First-principles data

Calculations on Ba2O6SnTi (P4/mmm) (-3% biaxial strain in the (110) plane) with DFT-PBEsol yield a volume of 12.9 Å³/atom.

With SevenNet-l3i5 (machine-learned potential), we obtain for C2O6Ti (C2) a volume of 10.2 Å³/atom.